DFT results

(101) surface of α-cristobalite SiO<sub>2</sub> with 4.9 Q³ silanols/nm², band of the Mo-N stretch of N bonded to two C and Mo (one mode per cell) at the reacting site after the step O-H* + Mo(NtBu)2(NMe2)2 → O-Mo(NtBu)2(NMe2)* + HNMe2, 1.6 nm² cell by rev-vdW-DF2 (remark: the product may have lower forms) → mean internuclear distance r of the bonds taking part in the stretch 1.946 Å
bare Ir(111), band of the symmetric C-H stretch of CH3 bonded to Si (3 modes per cell) at the reacting site after the step SiHMe3 → SiMe3* + H*, 1.0 nm² cell by GGA-PBEsol (remark: the product may have lower forms) → mean internuclear distance r of the bonds taking part in the stretch 1.107 Å
bare α-Al2O3(0001), band of the antisymmetric Si-C stretch of CH3 bonded to Si (mixed with the rock of CH3 bonded to Si; the lower in wavenumber of 2 such; one mode per cell) at the reacting site after the step SiMe2(NMe2)2 → SiMe2(NMe2)* + NMe2*, 1.4 nm² cell by r2SCAN+rVV10 (remark: other bonds also changed, which the equation doesn't show; the product may have lower forms) → mean internuclear distance r of the bonds taking part in the stretch 1.852 Å, Cartesian IFC between the bonded atoms in the bond direction 15.4 eV/Å², portion of the band attributable to the stated motion 46 %
bare Ru(0001), band of the N-C stretch of CH3 bonded to N (one mode per cell) at the reacting site after the step NMe2* → NMe* + CH3* (earlier: NMe2 is adsorbed alone), 1.0 nm² cell by GGA-PBEsol (remark: the product may have lower forms) → mean internuclear distance r of the bonds taking part in the stretch 1.452 Å
OH-terminated Si(111) (one OH per surface Si atom), band of the Si-O stretch of OH bonded to Si (5 modes per cell) at the reacting site before the step O-H* + MoO2Cl2 → O-MoO2Cl* + HCl, 1.2 nm² cell by GGA-PBEsol (remark: an idealized termination) → mean internuclear distance r of the bonds taking part in the stretch 1.680 Å
amorphous InGaZnO<sub>4</sub> with a surface OH density of 6.9 nm⁻², band of the antisymmetric Si-O stretch of O bonded to Ga and Si (mixed with the Ga-O stretch of O bonded to Ga and Si; one mode per cell) at the reacting site after the step O-H* + O-SiH2(NEt2)* → (O)2SiH2* + HNEt2 (earlier: SiH2(NEt2)2 binds at O-H and loses NEt2 as HNEt2), 1.2 nm² cell by GGA-PBEsol (remark: one small patch, and a learned potential made the glass; the product may have lower forms) → mean internuclear distance r of the bonds taking part in the stretch 1.641 Å
NH<sub>2</sub>/NH-terminated β-Si<sub>3</sub>N<sub>4</sub>(10-10) (4.5 NH<sub>2</sub> nm⁻², 4.5 NH nm⁻²), band of the symmetric N-H stretch of NH2 bonded to Si (2 modes per cell) at the reacting site after the step N-H* + HfCl4 → N-HfCl3* + HCl, 1.3 nm² cell by rev-vdW-DF2 (remark: the product may have lower forms) → mean internuclear distance r of the bonds taking part in the stretch 1.020 Å